HSE predicts that ZrPtSe2Te2 (space group P-3m1) has a theoretical band-gap energy of 0.00 eV.